dried amorphous SiO2, with strained, exposed Si and 1.4 free OH per nm², C atom (in C5H13AlO; bonded to H, O and 2 C) of reacted AlMe2(OiPr) (inserted into a surface Si-O bond), coverage 0.69 per nm² | r2SCAN+rVV10 (remark: one small patch, and a learned potential made the glass; the surface is metastable, as it has a lower form; other products may be lower) | d(C–H) 1.09 Å | d(C–O) 1.49 Å | length of the C–C bond 1.51 Å | height relative to the topmost heavy atom of the surface before adsorption 1.4 Å